Computed values

[HSEsol] monoclinic Tl3TeBr [C2/m, no. 12], -3% (100) biaxial strain: computed direct band gap = 1.373 eV
[mTASK] Ba2Lu2O5 [P4/mmm]: computed direct band gap = 4.315 eV